Calculated properties

SCAN gives Ru₃Al₂Sn (P3̄m1) a density of states within about 0.2 eV of the Fermi level of 0.590 states/eV per atom.
DD-RSH-CAM gives Cs₂CdO₂ (I4/mmm) (in the unit cell of Rb₂CdO₂) a theoretical smallest direct gap of 4.594 eV.